Simulation summary

barium strontium bismuth oxide (BaSr2BiO6) in #14 by r²SCAN -> average Bader volume of Ba 24.1 Å³, average Bader volume of Sr 17.6 Å³, average Bader volume of Bi 12.7 Å³, average Bader volume of O 16.5 Å³
YbNi4As2 in P42/mnm by r²SCAN -> average Bader volume of Yb 14.2 Å³, average Bader volume of Ni 11.9 Å³, average Bader volume of As 17.2 Å³
Li8Hg2In intermetallic in #166 by r²SCAN -> average Bader volume of Li 4.0 Å³, average Bader volume of Hg 51.4 Å³, average Bader volume of In 60.3 Å³
C26H16CuN4O4 in P-1 by r2SCAN+rVV10 -> average Bader volume of N 18.3 Å³, average Bader volume of H 6.0 Å³, average Bader volume of Cu 11.4 Å³, average Bader volume of C 10.1 Å³, average Bader volume of O 16.0 Å³
KTeOF3 in #4 by r²SCAN -> average Bader volume of K 20.6 Å³, average Bader volume of Te 19.7 Å³, average Bader volume of O 19.4 Å³, average Bader volume of F 16.7 Å³
Y4C2As in #63 by r²SCAN -> average Bader volume of Y 16.2 Å³, average Bader volume of C 21.6 Å³, average Bader volume of As 33.7 Å³
BaRh2GaP in I4mm by r²SCAN -> average Bader volume of Ba 26.3 Å³, average Bader volume of Rh 19.0 Å³, average Bader volume of Ga 19.9 Å³, average Bader volume of P 19.3 Å³
calcium rhodium arsenide (CaRhAs) in #198 by r²SCAN -> average Bader volume of Ca 14.7 Å³, average Bader volume of Rh 25.6 Å³, average Bader volume of As 24.1 Å³
YNbON2 in #1 by r²SCAN -> average Bader volume of Y 12.6 Å³, average Bader volume of Nb 9.6 Å³, average Bader volume of O 12.6 Å³, average Bader volume of N 13.7 Å³
calcium vanadium oxide (CaV4O6) in #11 by r2SCAN+U -> average Bader volume of Ca 10.8 Å³, average Bader volume of V 8.6 Å³, average Bader volume of O 11.7 Å³
LaFeSiN in #129 by r²SCAN -> average Bader volume of La 19.4 Å³, average Bader volume of Fe 13.6 Å³, average Bader volume of Si 13.7 Å³, average Bader volume of N 15.6 Å³
Ba2Ge2Bi in #65 by r2SCAN+rVV10 -> average Bader volume of Ba 28.3 Å³, average Bader volume of Ge 28.9 Å³, average Bader volume of Bi 43.5 Å³
manganese nickel arsenide (MnNiAs6) in #12 by r²SCAN -> average Bader volume of Mn 11.3 Å³, average Bader volume of Ni 12.1 Å³, average Bader volume of As 20.9 Å³
Hf2Ru3Si4 in C2/c by r²SCAN -> average Bader volume of Hf 13.3 Å³, average Bader volume of Ru 17.6 Å³, average Bader volume of Si 13.0 Å³
Y4Fe4Ga intermetallic in #12 by r²SCAN -> average Bader volume of Y 17.8 Å³, average Bader volume of Fe 23.0 Å³, average Bader volume of Ga 23.3 Å³
Tl2Zr(BO3)2 in #166 by r2SCAN+rVV10 -> average Bader volume of Tl 25.6 Å³, average Bader volume of Zr 9.9 Å³, average Bader volume of B 1.6 Å³, average Bader volume of O 14.8 Å³